First-principles data

Formula	System	Method	Remark	Result
N/Cu(110) (single adatom)	-	r2SCAN+rVV10	this method missed its lab check on barriers	minimum activation energy for surface diffusion by hopping 0.396 eV; adatom migration barrier for hopping in the second most favorable direction 1.042 eV
gas-phase reaction MoO2Br2 → MoO2Br + Br	-	CCSD(T)//PBE0-D3(BJ)	-	BDE_298 346.5 kJ mol⁻¹
gaseous GaHMe2	name: hydridodimethylgallium	r2SCAN-D4//ωB97X-D3(BJ)	not checked against measurements	AIE 8.73 eV
amorphous ternary oxide containing indium and gallium in a mole ratio of 1 to 1	O atom (bonded to 1 In and 2 Ga; 3.98 Å from the defect) at interstitial H (charge -1; as a hydroxyl; nearest metals In at 2.4 Å, In at 2.5 Å, Ga at 2.8 Å, In at 2.9 Å and In at 3.0 Å)	DFT-r2SCAN	not checked against measurements; a learned potential made the glass; it may ionize in a larger cell; metals trap two of the electrons, and in HSE06 such forms are almost never as stable as charge +1; includes a lasting rearrangement of the glass; without the cell's charged background, about 0.2 eV higher per unit of positive charge; with the core hole its sign may differ	initial-state O 1s core-level binding energy shift relative to the O average in the defect-free film 0.06 eV; initial-state chemical shift of the O 1s XPS binding energy from the same atom's defect-free value -0.32 eV
the aqueous oxidation of the Si-H bond of Si(OSiH3)(SiH3)(OH)-H (a cluster model of silicon with oxygen) by H2O2	3 further explicit waters, etchant at 1 mol/L, multistep oxidation	ωB97M-V/SMD//B3LYP-D4	this method missed its lab check; the change with temperature is unreliable	maximum Gibbs energy rise from the reactants or any minimum to a later transition state at 80 °C 131.0 kJ mol⁻¹; per-bond log10 TST rate (rate in s⁻¹) for 1 M etchant at T = 80 °C -6.5
HF-dosed SiO2 (0001) surface (α-quartz, initially 9.7 geminal Si-OH per nm²) after adsorption of 5.6 HF per nm²	lateral cell area of 1.44 nm²	r2SCAN+rVV10	from a provisional projection	initial-state average ICOHP of the back bonds to O left unbroken, for surface Si that gains 1 added F neighbours -8.92 eV; ⟨ICOHP⟩ of intact Si–O backbonds, after modification, surface Si with 1 added F -9.16 eV
amorphous Ga2O3	O atom (of a hydroxyl; neighbours Ga at 1.88 Å (which has 4 O), Ga at 2.08 Å (5 O); H at 0.977 Å; 0.98 Å from the defect) at interstitial H (charge +1; as a hydroxyl; nearest metals Ga at 2.4 Å, Ga at 2.5 Å, Ga at 2.5 Å, Ga at 2.7 Å and Ga at 2.8 Å)	LAK ΔSCF on r2SCAN geometries	a learned potential made the glass; without the cell's charged background, about 0.2 eV higher per unit of positive charge	O 1s core-level shift (CLS) from the mean O binding energy in the pristine film 1.02 eV
HCl adsorbed on the clean adatom–rest-atom reconstructed Si(111)-(2×2) surface	adsorbed as the whole molecule, 0.65 per square nanometre	RPBE-D3//r2SCAN+rVV10	the same calculation in r2SCAN+rVV10 missed its lab check; at best metastable, as a reacted form is lower in r2SCAN+rVV10	adsorption energy E_ads (negative = exothermic) -0.37 eV